Simulation summary

1. ZnCl2 on the fluorinated (111) surface of bixbyite In2O3 carrying 10.1 F atoms per nm², coverage 0.56 per nm², intact: r2SCAN+rVV10 (remark: one of several forms of this termination) d_min(Cl_ads-In_surf) 2.62 Å, d_min(Zn_ads-O_surf) 2.07 Å, d_min(Zn_ads-F_surf) 1.97 Å, maximum change in Zn–Cl bond length upon adsorption 0.167 Å